First-principles data

Crystal	Symmetry	Theory	Average volume per atom [Å^3/atom]
VPd	Pnma	MEAM (force field)	14.3
BiMnO4	#141	r2SCAN+rVV10	13.8
Pd2PtTi	#123	r2SCAN+SOC	14.8
Cs3CoH6	Fm-3m	SevenNet-0+D3(BJ) (machine-learned potential)	18.2